Calculated properties

## amorphous Si3N4 slab bearing 4.3 NH2 and 4.3 NH per square nanometer of surface, etch step (*N)2(*NH)SiF + HCl(g) → (*N)(*NH)SiClF + *NH (HCl breaking the Si-N back bond (to *N)), Si site, starting coordination 1 F (1.61 Å) + 3 N (1.70, 1.78, 1.82 Å), rupture of the 1.78 Å bond, lateral cell area 1.16 nm²
HSE06-D3(BJ)//r2SCAN+rVV10 results
remark: one patch of a glass that a learned potential made; one site of one small amorphous model; the surface is metastable, as it has a lower form
theoretical gap of the thin slab with its surface states (before the step): 4.58 eV
highest occupied level of the slab (before the step, relative to vacuum): -5.38 eV
lowest unoccupied level of the slab (before the step, relative to vacuum): -0.80 eV